Computed values

Task: estimate the optB88-vdW result for a neutral H interstitial in Sn2S2SeTe (P3m1) (36-atom cell).
Answer: density of states within about 0.4 eV of the Fermi level 0.302 states/eV per atom

Task: estimate the DFT (PBEsol) result for a neutral Ti vacancy in Ti2CN (R-3m) (28-atom cell).
Answer: density of states within about 0.4 eV of the Fermi level 0.215 states/eV per atom

Q: What does PBE+D3(BJ) give for a neutral Se vacancy (site 4 of 5) in Pt3TeSe5 (Cm) (27-atom cell)?
A: The density of states within about 0.4 eV of the Fermi level is 0.369 states/eV per atom.

Q: What does DFT (PBE) give for TaNbSi₂C₄ (P3m1)?
A: The density of states within about 0.4 eV of the Fermi level is 0.371 states/eV per atom.

Q: What does DFT (r2SCAN) give for an As-for-Ge substitution (site 1 of 2) in SnSi₄C₃Ge₂ (R3m) (1 in 8)?
A: The density of states within about 0.4 eV of the Fermi level is 0.129 states/eV per atom.

Task: estimate the DFT (r2SCAN) result for HfZr₃CN₃ (Amm2).
Answer: density of states within about 0.4 eV of the Fermi level 0.274 states/eV per atom and energy of mixing from Hf4CN3 and Zr4CN3 in the Cmmm structure -5.311 meV/atom

Task: estimate the GFN1-xTB (tight binding) result for TaSi₃C₄ (P3m1).
Answer: density of states within about 0.4 eV of the Fermi level 0.312 states/eV per atom

Q: What does DFT (r2SCAN) give for a Se-for-S substitution (next to 2 Hf and 2 Te) in a sheet of Hf₂Te₃S₃ (8.33% Se) (remark: doubtful: this method may have relaxed the cell to another structure than the given one)?
A: The density of states within about 0.4 eV of the Fermi level is 0.117 states/eV per atom.

Q: What does DFT (r2SCAN) give for Ti₃Ni₄ (R3̄) (remark: doubtful: the average over energy may be far from the value at the Fermi level itself, and can even change the other way)?
A: The density of states within about 0.4 eV of the Fermi level is 0.804 states/eV per atom.

Q: What does DFT (PBEsol) give for a neutral vacancy on the Zr sublattice (site 3 of 3) in Zr₄CN₃ (P4/mmm) (under +2.4% of biaxial strain in the (001) plane, 32-atom cell)?
A: The density of states within about 0.4 eV of the Fermi level is 0.265 states/eV per atom.

Q: What does TPSS give for a Sb-for-Si substitution (next to 5 Pd and 4 Pt) in Pt₂Pd₄Si₃ (Amm2) (16.7% Sb)?
A: The density of states within about 0.4 eV of the Fermi level is 0.208 states/eV per atom.

Task: estimate the MS2 result for Ti3Ta3Al2C4 (P3m1).
Answer: density of states within about 0.4 eV of the Fermi level 0.305 states/eV per atom